With r2SCAN+rVV10//rev-vdW-DF2, we obtain for the splitting of surface-bound ZnF into adsorbed zinc and fluorine atoms on Ru(0001) (remark: this method puts whole depositions too far uphill) a reaction energy (each species adsorbed separately) of 0.11 eV.
With rev-vdW-DF2, we obtain for the reaction Al(acac)(CH3)2* → Al(CH3)2* + acac* on Mo(321) (acac: acetylacetonate) (remark: this method puts whole depositions too far uphill) a reaction energy (each species adsorbed separately) of -0.03 eV.